{"compound": "C11b tungsten disilicide", "system": "(110) surface plane, 11.4 Å film", "method": "DFT-LDA", "remark": "doubtful: it includes the strain energy of another functional's geometry", "γ_surf [J/m²]": 2.6}
{"compound": "MoSi2-type Hf2Cu", "system": "neutral H interstitial, under -0.8% of biaxial strain in the (001) plane, 27-atom cell", "method": "rev-vdW-DF2", "density of states within about 0.4 eV of the Fermi energy [states/eV per atom]": 0.577}
{"compound": "CoBr2Cl", "space_group": "No. 63", "method": "rev-vdW-DF2", "volume [Å³ per atom]": 24}
{"compound": "MgCd4SSe4", "space_group": "No. 44", "system": "(100) surface plane, 6.4 Å film", "method": "GGA-PBEsol", "electron affinity (EA) [eV]": 4.1}
{"compound": "GaAlSb2", "space_group": "R3m", "system": "(11-20) surface, 6.5 Å film", "method": "GGA-PBEsol", "work function Φ [eV]": 4.8}
{"compound": "ordered Sc0.5In0.5N", "space_group": "No. 166", "system": "neutral Sc-on-In antisite defect, 28-atom cell, from the pure elements", "method": "GGA-PBEsol", "defect formation energy [eV]": -4.4}
{"compound": "B2S2Te", "space_group": "No. 109", "method": "PBE+D3(BJ)", "calculated largest eigenvalue gap in the neighborhood of the Fermi level [eV]": 1.803, "calculated energy gap between occupied and unoccupied states [eV]": 1.803}
{"compound": "CuZr2", "space_group": "I4/mmm", "system": "(001) surface, 11.0 Å film", "method": "r²SCAN", "density of states within about 0.2 eV of the Fermi energy [states/eV per atom]": 1.668}
{"compound": "ScAlN2", "space_group": "C2/m", "system": "(010) surface, 7.6 Å film", "method": "GGA-PBEsol", "mean nearest-neighbor separation [angstrom]": 2.019, "geometric slab thickness excluding atomic radii [angstrom]": 6.067, "min. internuclear distance [angstrom]": 1.920}
{"compound": "2H-MoS2", "space_group": "P63/mmc", "system": "neutral Mo vacancy, under +1% of biaxial strain in the (0001) plane, 24-atom cell", "method": "DFT-LDA", "remark": "doubtful: the moment doesn't fit the electron count, so bands are partly filled on this k-mesh", "M_tot per cell [μB]": 1.792, "highest spin moment of any atom [μB]": 0.247}
{"compound": "BaSrNF", "space_group": "No. 160", "system": "(11-20) surface plane, 7.7 Å film", "method": "GGA-PBE", "γ_surf [J/m²]": 0.6}
{"compound": "Ga3Ge2", "space_group": "No. 166", "system": "neutral Ge-on-Ga antisite defect (next to 9 Ga and 3 Ge), 35-atom cell, Ga-rich", "method": "r²SCAN", "remark": "doubtful: it includes the strain energy of another functional's geometry", "defect formation energy [eV]": -0.4}